According to RPA+ on r2SCAN's orbitals, interstitial N (Nᵢ) diffusion in polar orthorhombic hafnia (3- charge state) (remark: r2SCAN's barrier changed by -0.35 eV from the smaller supercell to the larger, so it may not be converged in the cell's size; this method missed its lab check) has an E_m along [0 0 1] of 1.29 eV.
At the DFT-r2SCAN level, interstitial Cu (Cuᵢ) diffusion in rhombohedral LAO (2+ charge state, unpaired electrons: 1) shows a migration barrier for 3D diffusion of 2.04 eV.
At the DFT-r2SCAN level, interstitial vanadium diffusion in diamond-cubic silicon (2+ charge state, unpaired electrons: 3) shows an activation energy for 3D migration of 1.59 eV.
According to RPA+ on r2SCAN's orbitals, interstitial Mg (Mgᵢ) diffusion in zinc-blende ZnTe (2+ charge state) (remark: this method missed its lab check) has an activation energy for 3D migration of 0.57 eV.
At the DFT-HSE06 level, Fe migration by the vacancy mechanism in Al2O3 in C2/m (θ-phase, on Al's site, paired with a vacancy of Al, charge -3, unpaired electrons: 5) shows an E_m along [0 1 0] of 2.52 eV and a highest saddle-point energy for solute jumps of 2.10 eV.
At the CCSD(T) embedded in RPA+ level, interstitial S (Sᵢ) diffusion in zinc-blende boron nitride (neutral charge state) (remark: this method missed its lab check) shows an activation energy for 3D migration of 4.74 eV.
According to DFT-r2SCAN, Au migration by the interstitial mechanism in SiC in P63mc (4H, charge -1) has a migration barrier in the (0 0 1) plane of 1.56 eV and a 3D migration energy E_m (upper bound) of 2.39 eV.
According to DFT-r2SCAN, interstitial Li (Liᵢ) diffusion in wurtzite zinc(II) oxide (1+ charge state) has an E_m along [0 0 1] of 0.64 eV and a 3D migration energy E_m (upper bound) of 0.77 eV.
At the DFT-r2SCAN level, interstitial C (Cᵢ) diffusion in zinc-blende gallium(III) phosphide (neutral charge state) shows a migration barrier for 3D diffusion of 0.81 eV.
At the HSE06 on a learned potential's paths level, vacancy-mediated Ca self-diffusion in CaAl₂O₇B₂ in R3̄c (ion charge: 2, path: the easiest) shows a barrier height for migration of 3.37 eV.
At the DFT-HSE06 level, interstitial Si (Siᵢ) diffusion in bixbyite yttria (neutral charge state) shows a migration barrier for 3D diffusion of 1.56 eV.
According to CCSD(T) embedded in RPA+, interstitial Sn (Snᵢ) diffusion in β-silicon nitride (neutral charge state) (remark: this method missed its lab check) has an E_m along [0 0 1] of 0.10 eV.
According to DFT-r2SCAN, interstitial Ge (Geᵢ) diffusion in zinc-blende gallium(III) arsenide (2+ charge state) has a migration barrier for 3D diffusion of 1.35 eV.
According to DFT-HSE06, interstitial S (Sᵢ) diffusion in wurtzite gallium(III) nitride (neutral charge state) has a migration barrier in the (0 0 1) plane of 1.27 eV.
According to DFT-r2SCAN, interstitial Ti (Tiᵢ) diffusion in monoclinic zirconium dioxide (2+ charge state) (remark: If the spin changes on the way, to 2 unpaired electrons, the barrier in HSE06 could be as low as 2.35 eV; this method missed its lab check) has an E_m along [1 0 1] of 2.60 eV.
According to DFT-r2SCAN, Ti migration by the interstitial mechanism in CaF2 in Fm-3m (fluorite-type, charge +2, unpaired electrons: 2) has a migration barrier for 3D diffusion of 3.41 eV.